compound  system  method  remark  result
(110) surface of tungsten, initially bare, with 1.2 oxygen atoms added per square nanometer  recoil ejection of O from the surface, individual trajectory of oxygen recoiling perpendicularly outward from the very top of the slab, initial kinetic energy 7.635 eV, 3 O–W bonds to the surface, 0 K, 0.85 nm² cell  r2SCAN molecular dynamics  -  ΔPE at 5.82 fs 1.65 eV; ΔPE at 12.95 fs 4.39 eV; ΔPE at 23.22 fs 6.07 eV; ΔPE at 34.91 fs 6.67 eV; ΔPE at 52.47 fs 7.00 eV
clean Si(100) surface with the p(2×2) buckled-dimer reconstruction  one impact of a neutral 50 eV Ar atom, incident at 75° from the normal, on a line that passes 0.90 Å from Si at the top and 1.96 Å from Si 0.7 Å below the top, slab at 0 K, depths below the host's highest atom, negative above it  r2SCAN molecular dynamics  one trajectory, not a mean  ΔPE at 0.8 fs 0.00 eV; ΔPE at 5 fs 0.07 eV; ΔPE at 9.2 fs 0.26 eV; ΔPE at 13.4 fs 0.52 eV; ΔPE at 17.6 fs 0.63 eV; ΔPE at 21.8 fs 0.48 eV
clean (-111) surface of monoclinic HfO2  recoil ejection of O from the surface, single trajectory, O bonded to 3 Hf atoms of the slab and 0.46 Å lower than the highest atom, given 10.77 eV of kinetic energy along the outward normal, 1.31 nm² supercell, T = 0 K  r2SCAN molecular dynamics  -  ΔPE at 4.81 fs 1.21 eV; ΔPE at 10.15 fs 3.89 eV; ΔPE at 15.52 fs 6.16 eV; ΔPE at 23.76 fs 7.87 eV; ΔPE at 33.86 fs 8.64 eV; ΔPE at 43.55 fs 9.08 eV
rearranged form of amorphous SiO2 with F  one impact of a neutral 5 eV Cl atom, incident along the normal, aimed at a point 0.1 Å from the highest Si atom, on a line that passes 0.89 Å from F 0.8 Å above the top and 0.10 Å from Si 0.4 Å below the top, slab at 0 K, depths below the host's highest atom, negative above it  r2SCAN molecular dynamics  one trajectory, not a mean; a learned potential made the glass  ΔPE at 1.3 fs -0.04 eV; ΔPE at 13.3 fs -0.06 eV; ΔPE at 25.4 fs 0.44 eV; ΔPE at 35.2 fs 1.61 eV; ΔPE at 42.4 fs 1.40 eV; ΔPE at 70.4 fs 2.23 eV